DFT results

formation of the Mo(CO)3⁻ product ion from gas-phase Mo(C2H4)(CO)3⁻ by C2H4 loss / ωB97M-V//ωB97X-D3(BJ) (remark: not checked against measurements) / ΔE_diss(0 K) 1.62 eV
the reactant complex of the gas-phase reaction Al(CH3)3 + SiH3NHSiH3 → Al(N(SiH3)2)(CH3)2 + CH4, singlet; second reactant: a molecular model of an imide bridge; surface modeled: silicon nitride / ωB97X-D3(BJ) / S_rel (298 K, 1 bar, separated reactants as zero) -192.5 J/(mol K) / Hirshfeld group charge Q of the atoms originating from the first reactant -0.26 e